DFT results

Formula & Symmetry & Method & Remark & Highest-frequency Γ mode without LO–TO splitting [cm-1] \\
\hline
Rb$_{2}$FeSe$_{2}$ & #72 & DFT-PBEsol & without LO-TO splitting & 239 \\
Ta$_{2}$W$_{3}$Nb$_{2}$ & #166 & DFT-PBEsol & without LO-TO splitting & 234 \\
C$_{5}$FeSe$_{5}$ & #15 & rVV10 & without LO-TO splitting & 1171 \\
RhCo$_{2}$CuAl$_{4}$ & #166 & PET-OMat-S (machine-learned potential) & without LO-TO splitting & 332 \\
Y$_{4}$BiS$_{3}$ & #139 & hybrid DFT (HSE06) & without LO-TO splitting & 329 \\
Zr$_{2}$NbB$_{6}$ & #166 & PET-OMat-S (machine-learned potential) & without LO-TO splitting & 764 \\
Eu2ZnH6 & P-3m1 & DFT-PBEsol & without LO-TO splitting & 1224 \\
Ba$_{3}$GeO & #221 & MACE-MPA-0 (machine-learned potential) & without LO-TO splitting & 160 \\
CsKCdPb & Ama2 & DFT (r2SCAN) & without LO-TO splitting & 162 \\
Hf$_{4}$MoGa & #124 & SevenNet-0 (machine-learned potential) & without LO-TO splitting & 246 \\
Fe$_{2}$PtAlC & #123 & PET-OMat-S (machine-learned potential) & without LO-TO splitting & 617 \\
Cu$_{3}$AgCd$_{2}$Si$_{2}$O$_{4}$Te$_{4}$ & #5 & MACE-MPA-0 (machine-learned potential) & doubtful: it relaxed to a cell whose proportions differ from the given one's by over 8%; without LO-TO splitting & 980 \\